Computed values

- reduced-density amorphous InGaZnO$_{4}$ (ρ = 5.24 g cm⁻³), O atom (bonded to 1 In, 2 Ga and 1 Zn; 2.86 Å from the defect) at interstitial H (charge -1; as H on metal; nearest metals In at 1.8 Å, Zn at 2.7 Å, Zn at 2.7 Å, Ga at 2.9 Å and Ga at 3.3 Å): LAK on r²SCAN geometries (remark: such values missed their lab check; a learned potential made the glass; usually not the lowest form at this charge) electric quadrupole coupling constant C_Q of the O-17 nucleus 3.60 MHz